DFT results

Q: What does DFT (r2SCAN) give for AlSiTe (R-3m, #166)?
A: The elastic shear modulus is 17 GPa and the E is 41 GPa.

Q: What does r2SCAN+rVV10 give for ScPdSi (Pnma)?
A: The surface energy of the most stable facet and termination is 1.68 J m-2 and the work function Φ for the most stable facet and termination is 3.51 eV.

Q: What does DFT (r2SCAN) give for Ni₇PdSi₈ (P-1, #2)?
A: The elastic shear modulus is 84 GPa and the E is 219 GPa.

Q: What does DFT (r2SCAN) give for a neutral O-site vacancy (V_{O}) in Zn₂HfO₄ (P4₁22, #91) (in the oxygen-rich limit)?
A: The E_form is 4.93 eV.

Task: estimate the DFT (r2SCAN) result for the (131) face of MnNi₅ (Cmmm, #65) (remark: on (131), next to Ni).
Answer: DFT-r2SCAN reaction barrier for H₂ dissociation from the adsorbed molecular precursor 0.04 eV and transition-state energy E_TS for dissociative adsorption of H₂ (r²SCAN) -0.29 eV

Task: estimate the hybrid DFT (HSE06) result for CuCrP₂Te₆ (C2, #5).
Answer: theoretical VBM–CBM gap 0.66 eV

Task: estimate the DFT (r2SCAN) result for the (211) face of PdAl₂ (Fm-3m, #225).
Answer: workfunction 4.19 eV

Task: estimate the DFT (r2SCAN) result for CaLa₅Sn₃ (Pnma, #62).
Answer: elastic shear modulus 16 GPa and E 43 GPa

Task: estimate the optB86b-vdW result for YInSe3 (R3m).
Answer: E_exfol 27.4 meV/Å^2

Task: estimate the r2SCAN+rVV10 result for LiMgPdGa (F-43m).
Answer: calculated density 5.67 g cm⁻³, energy relative to competing phases 157 meV/atom, cohesive energy E_c 3.12 eV/atom and density of states at the Fermi level 0.30 per eV per atom

Q: What does r2SCAN+rVV10 give for the (010) face of AgMgInSe₃ (Cm, #8)?
A: The ionization energy is 5.75 eV.

Q: What does DFT (r2SCAN) give for the (001) face of HfCuGe₂ (P4/nmm, #129)?
A: The surface formation energy is 1.78 J m-2.

Task: estimate the r2SCAN+rVV10 result for Nb3Si2 (P4/mbm).
Answer: calculated density 7.05 g cm⁻³, energy relative to competing phases 16 meV/atom, cohesive energy E_c 6.71 eV/atom and density of states at the Fermi level 0.66 per eV per atom

Task: estimate the DFT (r2SCAN) result for Ag₈Mg₃PtGa₄F₂₈ (P1, #1).
Answer: calculated density 5.57 g cm⁻³, energy relative to competing phases 42 meV/atom and cohesive energy E_c 3.93 eV/atom

Task: estimate the DFT (r2SCAN) result for interstitial N in V5Al2C3 (R-3m).
Answer: binding energy for single-N insertion 0.80 eV, relaxation volume of one N interstitial 5.3 Å3 and net spin moment change of the simulation cell after inserting one nitrogen atom 0.00 μB

Q: What does DFT (r2SCAN) give for the (11-21) face of Mg₆GaSn₂ (P-62m, #189)?
A: The surface formation energy is 0.68 J m-2.

Q: What does DFT (r2SCAN) give for the (170) face of CaIrSn₂ (Cmcm, #63)?
A: The surface formation energy is 0.87 J m-2.

Measurements on Bi2Te3 (R-3m) find a density of 7.7 g/cm³ (rhombohedral, 293 K) and a cohesive energy of 2.34 eV per atom (heats of formation).
Q: What does r2SCAN+rVV10 give for tellurobismuthite (Bi₂Te₃)?
A: The calculated density is 7.59 g cm⁻³, the energy relative to competing phases is -64 meV/atom and the cohesive energy E_c is 2.79 eV/atom.

Task: estimate the DFT (r2SCAN) result for the (100) surface of Fe5Ni6Ge (P4/mmm).
Answer: surface formation energy 2.30 J m-2

Q: What does DFT (r2SCAN) give for LiNi₃Ga (Pnma, #62) (remark: 30% if the elements aren't told apart)?
A: The proportion of the equilibrium particle surface occupied by the dominant facet type is 19 %.

Q: What does derived from HSE06, and from the study of doping limits (r2SCAN, against HSE06's band edges) give for Ba₃Ti₂O₇ (Fmm2, #42)?
A: The separation of the n-type and p-type Fermi-level pinning energies is 3.56 eV.

Q: What does DFT (r2SCAN) give for Mn₃Al (Fm-3m, #225)?
A: The ΔE for the lowest-energy site swap of two unlike atoms is 0.34 eV.

Q: What does DFT (r2SCAN) give for MnTi₃V₈O₂₈ (R-3, #148)?
A: The site magnetic moment (max.) is 2.35 μB, the saturation magnetization is 0.00 T and the energy gain of the FM state over the most stable alternative spin configuration is -3 meV per magnetic atom.

In the lab, Li2SnSe3 (monoclinic) shows a density of 4.078 g/cm³ (single crystal, calculated from X-ray cell).
Q: What does r2SCAN+rVV10 give for Li₂SnSe₃ (Cc, #9)?
A: The calculated density is 4.05 g cm⁻³, the energy relative to competing phases is -7 meV/atom and the cohesive energy E_c is 3.42 eV/atom.